Relaxed structures from a DFT study of interstitial Pd in Zn2SnO4 (P4122)

They can include metastable forms and reference structures, such as a clean host or a free molecule. Learned potentials proposed many of the starting structures, and made any amorphous part.

A periodic cell (O160PdSn40Zn80, charge +2, atomic moments summing to 2 μB), relaxed in r2SCAN:
281
Lattice="6.133 12.266 -8.6148 6.133 12.266 8.6148 12.266 -6.133 -8.6148" pbc="T T T"
Zn 17.031 6.131 -15.074
O 18.353 7.697 -15.126
O 16.84 3.207 -13.005
O 16.844 6.072 -12.971
O 16.82 9.341 -13.005
Sn 15.342 4.695 -12.923
O 13.844 6.067 -12.864
Zn 18.391 10.894 -12.921
O 13.837 9.339 -12.841
O 19.993 9.33 -12.835
Zn 16.827 7.696 -11.853
O 15.205 4.55 -10.854
O 15.184 10.692 -10.851
Zn 13.642 0.001 -10.77
Sn 13.709 3.062 -10.774
O 12.334 4.561 -10.828
Zn 13.652 6.128 -10.772
Sn 13.695 9.193 -10.772
Sn 19.825 9.211 -10.764
O 12.332 10.704 -10.812
O 18.457 10.708 -10.828
Zn 19.775 12.273 -10.768
O 12.326 1.568 -10.713
O 15.201 1.574 -10.691
O 12.325 7.691 -10.715
O 15.19 7.712 -10.687
O 18.433 7.722 -10.709
O 18.455 13.838 -10.714
O 21.321 13.842 -10.685
Zn 10.737 4.572 -9.684
Zn 16.838 4.572 -9.69
Zn 10.706 10.695 -9.711
Zn 16.837 10.703 -9.704
O 13.824 0.063 -8.679
O 13.841 2.926 -8.704
O 13.831 6.186 -8.674
O 7.707 9.046 -8.699
O 13.839 9.056 -8.702
O 7.7 12.319 -8.669
O 19.967 12.328 -8.671
Zn 12.25 13.646 -8.715
O 19.98 15.191 -8.697
Zn 12.264 -4.76 -8.612
O 10.694 0.052 -8.558
Zn 12.266 1.378 -8.616
Sn 15.328 1.434 -8.621
O 10.699 6.188 -8.561
O 16.826 6.188 -8.562
Zn 12.269 7.496 -8.627
Zn 18.367 7.517 -8.615
Sn 9.194 7.551 -8.626
Sn 15.326 7.561 -8.617
O 10.68 9.053 -8.552
O 10.716 12.341 -8.581
O 16.83 12.315 -8.571
O 13.805 12.351 -8.64
Zn 18.404 13.637 -8.623
Sn 15.341 13.691 -8.638
Sn 21.472 13.697 -8.618
O 10.674 2.929 -8.527
O 16.812 9.061 -8.532
O 16.818 15.187 -8.542
Zn 7.673 10.694 -7.56
Zn 13.834 10.698 -7.562
Zn 13.799 -1.547 -7.55
Zn 7.693 4.585 -7.525
Zn 13.82 4.569 -7.546
Zn 19.952 10.739 -7.521
Zn 19.979 16.828 -7.535
O 15.465 1.583 -6.551
O 9.333 7.706 -6.555
Zn 10.886 12.237 -6.556
O 15.522 13.828 -6.572
O 9.366 13.857 -6.563
O 9.345 -4.558 -6.541
Sn 10.839 -3.072 -6.457
Zn 10.89 -0.003 -6.454
O 9.329 1.581 -6.539
O 12.201 1.564 -6.519
Sn 10.834 3.066 -6.456
Zn 10.891 6.125 -6.466
Zn 17.018 6.133 -6.46
O 6.08 7.691 -6.518
O 12.212 7.692 -6.524
O 15.469 7.71 -6.547
O 18.337 7.701 -6.511
Sn 4.71 9.195 -6.463
Sn 10.833 9.175 -6.496
Sn 16.963 9.198 -6.464
Zn 17.038 12.262 -6.473
O 18.353 13.827 -6.523
O 21.617 13.836 -6.546
Sn 16.996 15.336 -6.477
Sn 10.808 15.413 -6.542
O 9.336 -1.581 -6.381
O 12.202 -1.567 -6.403
O 6.077 4.56 -6.404
O 9.336 4.553 -6.379
O 12.207 4.565 -6.409
O 15.464 4.561 -6.379
O 6.088 10.693 -6.398
O 9.347 10.688 -6.414
O 12.199 10.69 -6.447
O 15.462 10.682 -6.377
O 18.334 10.701 -6.395
O 15.468 16.794 -6.385
O 18.358 16.832 -6.406
O 21.62 16.819 -6.377
Zn 17.025 18.378 -6.445
O 12.149 13.856 -6.201
Zn 7.702 1.557 -5.355
Zn 13.821 1.562 -5.388
Zn 7.691 7.67 -5.395
Zn 13.83 7.671 -5.399
Zn 7.711 13.821 -5.386
Zn 14.005 13.796 -5.404
Zn 19.97 13.82 -5.393
Zn 19.975 19.947 -5.373
O 10.726 15.579 -4.471
O 10.691 -0.057 -4.363
O 4.554 3.211 -4.379
O 10.687 3.207 -4.39
O 16.815 3.211 -4.391
O 4.57 6.073 -4.36
O 10.699 6.073 -4.366
O 16.826 6.076 -4.36
O 10.686 9.322 -4.418
O 16.817 9.329 -4.388
Sn 9.17 10.778 -4.369
Zn 12.312 10.764 -4.385
O 10.743 12.14 -4.401
O 16.82 12.209 -4.361
O 16.818 15.459 -4.406
O 16.837 18.324 -4.359
O 10.678 18.365 -4.366
Zn 6.136 -1.383 -4.294
Sn 9.198 -1.437 -4.31
O 7.695 -0.07 -4.259
O 13.819 -0.053 -4.252
Sn 9.202 4.699 -4.308
Sn 15.326 4.702 -4.308
Zn 6.133 4.762 -4.304
Zn 12.268 4.754 -4.309
Sn 15.347 10.813 -4.312
Zn 6.129 10.889 -4.303
Zn 18.398 10.893 -4.306
O 13.824 12.182 -4.263
O 19.963 12.208 -4.254
Sn 9.185 16.979 -4.308
Sn 15.338 16.957 -4.319
Zn 18.414 17.014 -4.306
Zn 12.257 17.084 -4.325
O 13.835 18.326 -4.255
O 7.711 3.211 -4.228
O 13.838 3.208 -4.224
O 7.704 6.074 -4.247
O 13.827 6.08 -4.246
O 7.715 9.312 -4.205
O 13.833 9.33 -4.213
O 19.974 9.342 -4.221
O 7.726 12.192 -4.249
O 13.851 15.438 -4.216
O 19.985 15.466 -4.229
Zn 11.653 13.931 -4.141
Zn 4.568 1.56 -3.241
Zn 10.717 1.56 -3.24
Zn 4.583 7.696 -3.236
Zn 10.708 7.673 -3.231
Zn 16.841 7.679 -3.223
Zn 16.863 13.829 -3.237
Zn 16.836 19.928 -3.212
Zn 10.695 19.975 -3.227
O 9.144 10.7 -2.255
O 12.395 13.806 -2.29
Zn 7.524 -0.007 -2.164
Sn 7.57 3.069 -2.163
Sn 13.698 3.07 -2.151
O 2.926 4.553 -2.235
O 6.194 4.562 -2.21
O 9.058 4.554 -2.235
O 12.326 4.575 -2.21
O 15.189 4.56 -2.237
Zn 7.503 6.131 -2.161
Zn 13.644 6.135 -2.154
Sn 19.829 9.199 -2.156
O 6.218 10.697 -2.195
O 12.297 10.729 -2.191
O 15.19 10.686 -2.233
O 18.455 10.699 -2.21
Pd 10.635 12.514 -2.248
O 9.065 16.807 -2.236
O 12.332 16.813 -2.21
O 15.218 16.825 -2.241
Zn 13.637 18.401 -2.158
Sn 13.689 21.459 -2.151
O 2.929 1.576 -2.073
O 6.204 1.562 -2.144
O 9.057 1.575 -2.081
O 6.2 7.703 -2.092
O 12.311 7.718 -2.082
O 15.191 7.715 -2.064
O 18.459 7.698 -2.095
Sn 7.579 9.192 -2.132
Sn 13.702 9.192 -2.138
Zn 13.769 12.247 -2.141
Zn 7.445 12.284 -2.133
O 15.206 13.849 -2.058
Sn 13.745 15.365 -2.134
O 12.319 19.956 -2.105
O 15.182 19.963 -2.076
O 9.081 7.726 -2.044
O 8.955 13.787 -1.962
Zn 4.573 4.595 -1.102
Zn 10.711 4.561 -1.09
Zn 16.832 4.574 -1.08
Zn 16.863 10.697 -1.062
Zn 10.708 16.816 -1.077
Zn 10.757 10.444 -0.927
O 1.589 2.932 -0.085
O 7.681 2.894 -0.077
O 7.674 6.174 -0.065
O 13.841 6.185 -0.052
O 7.749 9.063 -0.071
O 13.839 9.066 -0.078
O 13.809 12.34 -0.057
O 7.679 15.226 -0.061
O 13.808 15.17 -0.079
O 13.829 18.442 -0.062
Sn 3.052 1.43 -0.012
O 4.601 2.897 0.045
Zn 12.271 7.444 0.032
Zn 6.118 7.511 0.001
Sn 9.18 7.51 0.032
Sn 15.336 7.563 0.007
O 7.667 12.311 0.002
O 10.685 12.341 -0.019
Sn 15.341 13.695 0.017
Zn 12.263 19.766 -0.004
O 4.557 6.188 0.05
O 10.688 6.153 0.072
O 16.835 6.189 0.057
O 4.561 9.058 0.081
O 16.826 9.055 0.087
Sn 9.114 13.726 0.102
Zn 12.297 13.678 0.107
O 10.694 15.148 0.101
O 10.7 18.441 0.051
O 10.696 21.322 0.082
O 10.713 8.939 0.165
Zn 7.693 4.561 1.062
Zn 7.683 10.692 1.12
Zn 13.824 10.704 1.092
O 6.071 7.71 2.094
O 9.327 7.681 2.1
O 12.216 7.672 2.132
O 9.349 13.82 2.129
O 12.191 13.813 2.144
O 3.175 4.585 2.219
O 6.075 4.603 2.165
Zn 4.734 6.166 2.157
Sn 4.69 9.207 2.153
Sn 10.837 9.154 2.224
O 6.066 10.7 2.224
O 9.361 10.675 2.245
O 12.182 10.689 2.191
Zn 10.883 12.25 2.209
Sn 10.834 15.337 2.178
O 9.338 16.809 2.242
Zn 10.889 18.398 2.151
Zn 7.669 7.692 3.243
Zn 7.659 13.825 3.263
O 10.687 9.331 4.266
Sn 9.191 10.826 4.323
Zn 6.12 10.889 4.317
O 10.698 12.19 4.277
Sn 9.198 16.972 4.312
O 7.71 9.335 4.396
O 7.695 12.2 4.369
O 6.188 10.694 6.411
O 9.052 10.684 6.39
Zn 7.499 12.258 6.462

A periodic cell (O160PdSn40Zn80, charge +2, atomic moments summing to 1.9 μB), relaxed in r2SCAN:
281
Lattice="6.133 12.266 -8.6148 6.133 12.266 8.6148 12.266 -6.133 -8.6148" pbc="T T T"
Zn 17.006 6.129 -15.074
O 18.325 7.698 -15.127
O 16.809 3.2 -12.998
O 16.826 6.075 -12.975
O 16.822 9.345 -13.005
Sn 15.326 4.701 -12.918
O 13.829 6.078 -12.867
Zn 18.392 10.891 -12.924
O 13.85 9.333 -12.839
O 19.991 9.337 -12.84
Zn 16.845 7.694 -11.853
O 15.182 4.559 -10.85
O 15.2 10.687 -10.857
Sn 13.687 3.074 -10.769
O 12.314 4.573 -10.827
Zn 13.643 6.132 -10.768
Sn 13.705 9.187 -10.761
Sn 19.839 9.2 -10.771
O 12.334 10.697 -10.828
O 18.467 10.702 -10.83
Zn 19.782 12.27 -10.768
Zn 13.64 0.006 -10.744
O 12.318 1.569 -10.703
O 15.18 1.582 -10.667
O 12.324 7.698 -10.715
O 15.2 7.714 -10.687
O 18.465 7.703 -10.717
Zn 13.686 12.219 -10.749
O 18.47 13.835 -10.71
O 21.334 13.842 -10.689
Zn 10.708 4.584 -9.695
Zn 16.829 4.594 -9.703
Zn 10.701 10.71 -9.709
Zn 16.855 10.694 -9.695
O 13.839 0.072 -8.657
O 13.821 2.95 -8.694
O 13.832 6.202 -8.673
O 7.704 9.049 -8.696
O 13.849 9.062 -8.699
O 7.651 12.289 -8.665
O 13.834 12.319 -8.681
O 19.973 12.323 -8.676
O 19.979 15.189 -8.696
Zn 12.231 -4.76 -8.611
O 10.685 0.063 -8.559
Zn 12.258 1.378 -8.619
Sn 15.308 1.476 -8.594
O 10.701 6.196 -8.563
O 16.835 6.199 -8.561
Zn 12.267 7.515 -8.618
Zn 18.393 7.511 -8.618
Sn 9.2 7.567 -8.614
Sn 15.336 7.568 -8.615
O 10.686 12.334 -8.568
O 16.846 12.308 -8.555
Zn 18.412 13.636 -8.615
Sn 15.359 13.675 -8.593
Sn 21.471 13.701 -8.616
O 10.668 2.934 -8.538
O 16.799 2.976 -8.519
O 10.681 9.066 -8.535
O 16.827 9.062 -8.531
Zn 12.286 13.578 -8.548
O 16.816 15.19 -8.524
Zn 7.696 4.578 -7.557
Zn 19.931 10.71 -7.555
Zn 13.817 -1.558 -7.547
Zn 13.831 4.6 -7.533
Zn 7.67 10.676 -7.528
Zn 13.827 10.683 -7.531
Zn 19.957 16.839 -7.541
O 9.365 1.584 -6.556
O 9.335 -4.549 -6.546
Sn 10.828 -3.061 -6.463
Zn 10.904 -0.001 -6.468
O 12.204 1.575 -6.521
O 15.452 1.614 -6.522
Sn 10.848 3.084 -6.476
Zn 10.906 6.149 -6.473
Zn 17.026 6.148 -6.458
O 6.073 7.697 -6.506
O 9.342 7.714 -6.543
O 12.212 7.713 -6.523
O 15.474 7.719 -6.545
O 18.345 7.706 -6.522
Sn 4.694 9.197 -6.453
Sn 10.833 9.206 -6.467
Sn 16.969 9.202 -6.458
Zn 10.876 12.244 -6.458
O 9.322 13.84 -6.529
O 12.201 13.826 -6.486
O 15.466 13.841 -6.536
O 18.341 13.819 -6.521
O 21.602 13.836 -6.54
Zn 17.032 18.392 -6.458
O 9.33 -1.568 -6.377
O 12.207 -1.565 -6.402
O 9.334 4.559 -6.388
O 12.212 4.582 -6.405
O 15.464 4.58 -6.368
O 6.064 10.697 -6.395
O 9.331 10.694 -6.384
O 12.206 10.708 -6.415
O 15.469 10.692 -6.381
O 18.341 10.703 -6.401
Zn 17.024 12.257 -6.45
Sn 10.813 15.302 -6.422
Sn 16.981 15.317 -6.449
O 15.495 16.813 -6.365
O 18.342 16.823 -6.402
O 21.597 16.815 -6.373
Zn 7.827 1.561 -5.385
Zn 13.807 1.577 -5.374
Zn 7.695 7.714 -5.399
Zn 13.828 7.693 -5.392
Zn 7.651 13.825 -5.367
Zn 13.833 13.817 -5.36
Zn 19.952 13.856 -5.389
Zn 19.961 19.944 -5.396
O 10.693 -0.051 -4.371
O 10.683 3.209 -4.401
O 16.813 3.221 -4.383
O 4.594 3.27 -4.377
Zn 6.151 4.82 -4.368
O 4.552 6.065 -4.35
O 10.711 6.093 -4.375
O 16.831 6.08 -4.363
O 16.811 9.343 -4.387
O 10.688 9.352 -4.396
O 10.692 12.216 -4.369
O 16.814 12.21 -4.36
O 10.737 15.51 -4.382
O 16.805 15.462 -4.385
O 10.712 18.334 -4.363
O 16.82 18.329 -4.36
Zn 6.154 -1.522 -4.339
Sn 9.204 -1.432 -4.312
O 13.828 -0.052 -4.256
Sn 9.224 4.723 -4.332
Sn 15.327 4.715 -4.3
Zn 12.274 4.762 -4.306
Sn 9.195 10.84 -4.312
Sn 15.32 10.83 -4.31
Zn 6.121 10.894 -4.306
Zn 12.258 10.89 -4.307
Zn 18.372 10.901 -4.301
O 13.824 12.203 -4.253
Sn 9.185 16.975 -4.315
Sn 15.327 16.96 -4.3
Zn 18.399 17.029 -4.304
O 13.801 18.311 -4.283
O 7.681 -0.054 -4.239
O 7.717 3.233 -4.216
O 13.838 3.217 -4.22
O 7.699 6.08 -4.248
O 13.829 6.087 -4.249
O 7.713 9.343 -4.23
O 13.833 9.341 -4.224
O 19.943 9.34 -4.243
O 7.693 12.209 -4.249
O 19.923 12.245 -4.247
O 13.805 15.494 -4.237
O 19.964 15.479 -4.221
Zn 12.245 17.027 -4.221
Zn 5.392 1.412 -4.008
Zn 10.757 1.559 -3.249
Zn 4.559 7.69 -3.209
Zn 10.719 7.708 -3.242
Zn 16.805 7.689 -3.24
Zn 10.704 13.819 -3.236
Zn 16.845 13.816 -3.225
Zn 16.836 19.933 -3.218
Zn 10.713 19.982 -3.231
O 2.862 4.521 -2.285
O 6.248 1.616 -2.228
Pd 4.492 3.063 -2.152
Sn 7.719 3.066 -2.153
Sn 13.71 3.07 -2.151
O 9.11 4.589 -2.247
O 12.334 4.567 -2.212
O 15.195 4.561 -2.231
Zn 13.643 6.138 -2.152
Zn 7.546 6.175 -2.182
Sn 7.563 9.208 -2.17
Sn 13.687 9.199 -2.155
Sn 19.745 9.199 -2.151
O 6.188 10.702 -2.209
O 9.059 10.691 -2.238
O 12.319 10.707 -2.202
O 15.174 10.698 -2.234
O 18.42 10.726 -2.2
Zn 7.504 12.266 -2.157
Zn 13.648 12.257 -2.16
Sn 13.701 15.332 -2.152
O 9.072 16.821 -2.248
O 12.334 16.835 -2.172
O 15.183 16.817 -2.233
O 9.112 1.545 -2.063
O 6.245 4.512 -2.08
O 6.196 7.697 -2.098
O 9.059 7.712 -2.08
O 12.315 7.7 -2.096
O 15.179 7.714 -2.069
O 18.416 7.678 -2.098
O 9.074 13.848 -2.067
O 12.331 13.831 -2.134
O 15.183 13.845 -2.07
Zn 13.655 18.409 -2.143
O 12.323 19.956 -2.102
O 15.183 19.964 -2.072
Sn 13.69 21.462 -2.147
O 2.86 1.61 -2.015
Zn 10.756 4.571 -1.059
Zn 16.84 4.578 -1.075
Zn 10.703 10.69 -1.084
Zn 16.808 10.711 -1.069
Zn 10.7 16.855 -1.083
Zn 5.389 4.721 -0.301
O 1.543 2.924 -0.059
O 7.717 2.899 -0.09
O 7.671 6.177 -0.075
O 13.822 6.189 -0.053
O 7.71 9.057 -0.094
O 13.837 9.059 -0.088
O 7.7 12.321 -0.057
Zn 12.244 13.645 -0.083
O 7.727 15.2 -0.087
O 13.803 15.168 -0.067
Sn 2.994 1.389 0.039
Zn 12.264 7.507 -0.002
Zn 6.146 7.648 0.028
Sn 9.197 7.552 -0.012
Sn 15.319 7.565 0.001
O 13.796 12.35 -0.021
Sn 9.187 13.695 0.001
Sn 15.324 13.699 -0.004
O 13.834 18.461 -0.049
Zn 12.265 19.774 0.003
O 4.593 2.86 0.074
O 10.691 6.182 0.059
O 16.814 6.189 0.062
O 4.598 6.343 0.148
O 10.673 9.047 0.074
O 16.806 9.064 0.084
O 10.712 12.333 0.054
O 10.736 15.162 0.074
O 10.698 18.451 0.061
O 10.693 21.323 0.088
Zn 7.819 4.567 1.087
Zn 7.675 10.705 1.074
Zn 13.823 10.692 1.064
O 5.994 4.569 1.868
O 6.079 7.745 2.127
O 9.325 7.68 2.055
O 12.205 7.683 2.096
Sn 10.816 9.166 2.143
Zn 10.88 12.192 2.083
O 9.345 13.861 2.068
Sn 10.814 15.363 2.117
O 3.209 4.536 2.237
Zn 4.747 6.213 2.224
Sn 4.688 9.233 2.165
O 6.074 10.718 2.215
O 9.318 10.651 2.222
O 12.208 10.652 2.177
O 9.326 16.825 2.227
O 12.2 16.84 2.184
Zn 10.878 18.422 2.152
O 12.131 13.832 2.443
Zn 7.696 7.69 3.234
Zn 7.687 13.821 3.237
O 10.665 9.287 4.211
O 10.739 12.052 4.16
Sn 9.179 10.794 4.299
Zn 6.126 10.899 4.314
Sn 9.129 17.007 4.274
O 7.696 9.322 4.396
O 7.713 12.2 4.361
O 6.188 10.697 6.407
O 9.054 10.684 6.372
Zn 7.501 12.263 6.447

A periodic cell (O64PdSn16Zn32, charge +4), relaxed in r2SCAN with forces of up to 0.17 eV/Å left:
113
Lattice="6.133 6.133 -8.6148 6.133 -6.133 -8.6148 -6.133 6.133 -8.6148" pbc="T T T"
Zn 4.666 6.197 -23.673
O 4.559 3.235 -21.649
O 7.705 3.169 -21.598
O 4.575 6.083 -21.627
Zn 6.099 4.81 -21.475
O 6.217 4.521 -19.456
O 2.943 4.594 -19.471
O 2.903 1.642 -19.315
O 9.063 1.562 -19.306
Sn 7.598 3.047 -19.331
O 2.934 7.744 -19.273
Zn 4.59 4.557 -18.311
O 1.554 0.258 -17.435
O 7.701 0.05 -17.29
Sn 3.112 1.528 -17.26
O 7.691 2.865 -17.308
O 1.608 3.004 -17.324
O 1.566 6.223 -17.267
Sn 3.133 7.498 -17.255
O 4.576 0.087 -17.188
Sn 9.23 1.402 -17.241
O 4.652 2.917 -17.165
O 10.743 0.024 -17.135
Zn 6.181 1.365 -17.142
O 4.598 6.138 -17.122
O 1.565 9.037 -17.074
Zn 7.704 4.533 -16.13
Zn 1.577 4.604 -16.109
O 3.238 1.556 -15.186
O 9.342 1.578 -15.173
O 3.146 7.77 -15.151
O 6.05 -1.533 -15.058
Zn 4.815 0.065 -15.098
O -0.059 1.524 -15.147
O 6.116 1.581 -15.107
Sn -1.421 3.051 -15.076
Sn 4.73 3.064 -15.068
Zn -1.431 6.041 -15.095
O 9.351 -1.537 -15.015
O 3.24 4.54 -14.974
O 6.11 4.547 -15.003
O -0.053 4.556 -14.999
Zn 4.796 6.068 -15.038
O 0.013 7.765 -14.952
Pd 1.598 9.049 -14.998
O 0.1 10.48 -15.044
Zn 1.576 1.529 -14.028
Zn 7.722 1.588 -13.986
Zn 0.58 7.408 -13.084
O 4.559 -2.9 -13.043
O 4.577 -0.04 -13.049
O -1.561 3.188 -12.999
O 4.619 3.189 -12.995
O 4.587 6.042 -12.97
O -1.494 6.099 -12.994
O 7.718 -2.903 -12.858
Sn 3.119 -1.407 -12.903
Zn 6.15 -1.359 -12.939
Sn 9.189 -1.408 -12.916
O 1.574 -0.109 -12.894
O 7.706 -0.035 -12.87
Zn 0.027 4.549 -12.882
Sn 3.114 4.63 -12.89
Sn -3.019 4.704 -12.9
Zn 6.168 4.74 -12.921
O 1.634 3.109 -12.818
O 7.741 3.23 -12.842
O 1.555 5.869 -12.741
Zn 4.593 1.562 -11.856
Zn 4.55 7.691 -11.896
Zn -1.522 1.566 -11.837
Zn -1.721 7.729 -11.85
O 0.132 7.684 -11.07
O 2.933 -1.631 -10.877
O 6.158 -4.499 -10.755
Sn 7.544 -3.011 -10.771
O 6.178 -1.508 -10.844
Zn 1.397 -0.03 -10.767
Zn 7.531 0.012 -10.778
Sn 1.469 2.996 -10.755
Sn 7.599 3.074 -10.815
O -3.183 4.547 -10.819
O 0.074 4.478 -10.776
O 2.971 4.474 -10.813
O 0.073 1.504 -10.698
O 2.962 1.497 -10.678
O 6.227 1.593 -10.714
O 6.25 4.568 -10.727
Zn 1.406 6.01 -10.682
Zn 4.594 -1.584 -9.69
Zn 4.581 4.537 -9.675
Zn -1.53 4.555 -9.66
Zn 6.109 -4.629 -8.659
O 1.587 -0.008 -8.673
Zn 6.097 1.304 -8.707
O 1.608 2.872 -8.675
Zn 0.036 1.32 -8.611
Sn 3.066 1.371 -8.618
O 4.549 -3.21 -8.535
O 4.59 0.022 -8.521
O -1.56 2.883 -8.52
O 4.601 2.854 -8.501
Zn -4.833 4.865 -7.917
Zn 1.544 4.547 -7.577
O -0.057 1.513 -6.504
O 3.216 1.51 -6.527
Sn -1.356 3.046 -6.472
Sn 4.571 3.052 -6.468
O 3.221 -1.596 -6.358
O -3.117 4.36 -6.413
Zn 1.546 1.545 -5.355
O 1.607 -0.066 -4.243
Zn 1.337 0.081 -2.238

A periodic cell (O64PdSn16Zn32), relaxed in r2SCAN with forces of up to 0.24 eV/Å left:
113
Lattice="6.133 6.133 -8.6148 6.133 -6.133 -8.6148 -6.133 6.133 -8.6148" pbc="T T T"
Zn 4.773 6.143 -23.697
O 6.083 4.576 -23.649
O 4.552 3.258 -21.671
O 4.568 6.093 -21.606
Zn 6.135 4.78 -21.535
O 7.727 3.185 -21.448
O 2.937 4.544 -19.49
O 6.222 4.636 -19.454
Sn 7.557 3.105 -19.382
O 2.888 1.56 -19.309
O 9.134 1.653 -19.296
O 5.929 1.962 -19.296
O 2.938 7.699 -19.304
Zn 4.603 4.537 -18.341
O 1.567 0.044 -17.288
O 7.811 0.071 -17.257
O 1.571 2.918 -17.328
O 7.724 2.931 -17.32
O 1.556 6.165 -17.296
O 1.593 9.044 -17.323
O 10.712 0.08 -17.201
Zn 6.171 1.323 -17.217
Zn 0.019 1.371 -17.24
Sn 3.06 1.434 -17.225
Sn 9.234 1.498 -17.189
O 4.565 6.151 -17.187
Zn 0.008 7.503 -17.235
Sn 3.063 7.518 -17.229
O 4.498 0.018 -17.079
O 4.542 2.914 -17.146
Zn 1.582 4.548 -16.17
Zn 1.566 10.693 -16.155
O 6.104 1.533 -15.157
O 3.207 1.575 -15.151
O 3.214 7.668 -15.159
Zn 4.747 -0.019 -15.054
O -0.044 1.569 -15.147
O 9.368 1.591 -15.143
Sn 4.733 3.032 -15.111
Sn -1.4 3.081 -15.07
Zn -1.39 6.133 -15.129
Zn 4.767 6.105 -15.095
O -0.054 7.707 -15.144
Sn -1.423 9.212 -15.106
O 9.352 -1.556 -15.018
O 3.237 4.518 -15.037
O 6.089 4.546 -15.036
O -0.028 4.581 -15.029
Zn 1.566 1.536 -14.018
Zn 7.707 1.561 -14.008
Zn 1.565 7.686 -14.015
O -1.642 6.099 -13.109
O 4.578 -2.947 -13.014
O 4.575 -0.088 -12.989
O -1.599 3.194 -13.042
O 4.589 3.157 -13.044
Sn 3.107 4.613 -12.993
Zn 0.041 4.796 -12.979
O 4.583 6.028 -12.98
O 7.729 -2.933 -12.853
Sn 3.076 -1.466 -12.938
Zn 6.147 -1.395 -12.943
Sn 9.197 -1.407 -12.947
O 1.594 -0.08 -12.902
O 7.691 -0.055 -12.882
O 1.582 3.192 -12.859
O 7.705 3.194 -12.852
Zn 6.153 4.736 -12.94
O 1.685 6.044 -12.929
Zn -1.738 7.769 -11.996
Zn 4.589 1.529 -11.863
Zn -1.524 1.581 -11.838
O 2.95 -1.579 -10.866
O -0.247 4.09 -10.88
O 3 4.45 -10.889
O -3.254 4.551 -10.869
Sn 7.567 -3.069 -10.781
O 6.196 -1.571 -10.841
Zn 1.446 -0.017 -10.78
Zn 7.527 -0.015 -10.782
Sn 1.419 2.999 -10.797
Sn 7.565 3.043 -10.782
O 6.194 4.548 -10.839
Pd -0.311 6.088 -10.792
Zn 1.99 6.118 -10.78
O 6.196 -4.575 -10.727
O 0.094 1.453 -10.724
O 6.197 1.542 -10.722
O 2.952 1.556 -10.702
Zn 4.586 -1.556 -9.705
Zn 4.633 4.567 -9.669
Zn -1.758 4.469 -9.553
O 1.593 0.06 -8.664
O 1.59 2.929 -8.729
O 4.57 0.063 -8.58
Zn 0 1.331 -8.641
Sn 3.073 1.447 -8.629
O 4.588 -3.182 -8.524
O -1.584 2.848 -8.501
O 4.577 2.925 -8.55
Zn 1.571 -1.548 -7.544
Zn 1.567 4.562 -7.546
O 3.201 1.61 -6.57
O -0.048 1.533 -6.529
Sn -1.421 3.026 -6.456
O 3.207 -1.596 -6.412
O -2.925 4.503 -6.382
O -0.054 4.537 -6.42
Zn 1.566 1.549 -5.403
Sn 3.064 -1.453 -4.336
O 1.565 -0.069 -4.276
Zn -1.497 1.54 -3.286
Zn 1.374 -0.013 -2.168
